Calculated properties

We ran vdW-DF-cx on the Nb-Mo-Au compound NbMo2Au2 (space group I4/mmm, no. 139) and found that its enthalpy of formation is 0.1 eV/atom.

When GdAg24AlRh6F48 (space group P-1, no. 2) is calculated with r²SCANh, the enthalpy of formation is -1.7 eV/atom.

When neodymium nickel boride (Nd3Ni7B2) (space group P63/mmc, no. 194) is calculated with r2SCAN meta-GGA (remark: 4f moments left out), the magnetic moment per atom is 0.0 μ_B/atom.

When Cs2NaTaTe4 (space group P42/nnm) is calculated with HSE06 hybrid DFT, the calculated smallest direct band-gap energy Eg,dir is 2.18 eV.

When a (0001)-oriented surface of sodium molybdenum fluoride (Na2Mo3F20) (space group P-3, no. 147) is calculated with HSE06, as a correction to r²SCAN+U+rVV10, the HSE06 depth of the valence band maximum below the vacuum level is 11.76 eV and the electron affinity χ of the lowest-energy surface calculated with HSE06 is 7.91 eV.

When CsTaTeO6 (space group P4122, no. 91) is calculated with DFT (PBEsol), the crystal density is 6.46 g/cm³.

We ran TASK on lanthanum yttrium oxide (LaY7O12) (space group C2/c, no. 15) and found that its calculated difference between the minimum direct gap and the fundamental gap with the TASK functional is 0.03 eV.

We ran r²SCAN+rVV10 on MgAl2SiO6 (space group R3, no. 146) and found that its G-modulus is 154 GPa and its elastic modulus is 381 GPa.

When thulium ruthenium telluride (Tm6RuTe2) (space group P-62m, no. 189) is calculated with r2SCAN meta-GGA (remark: 4f moments left out), the magnetic moment per atom is 0.0 μ_B/atom.

We ran HSE06 hybrid DFT on Li3CuMgBeAl4Se2S8 (space group P1, no. 1) and found that its calculated E_gap is 4.1 eV.

We ran r2SCAN meta-GGA on a dilute Cu solute in Zr4SiCN4 (space group R3m) and found that its solution enthalpy ΔH_sol of copper is 1.29 eV, its enthalpy of dissolution per Cu atom at saturation is 1.48 eV, its Cu solute misfit volume ΔV is 1.7 Å^3 and its change in heat of solution ΔH_sol on going from the elemental reference to saturation is 0.19 eV.

We ran r²SCAN+rVV10 on CuAsSe (space group Pnma, no. 62) and found that its magnetic moment per atom is 0.0 μ_B/atom.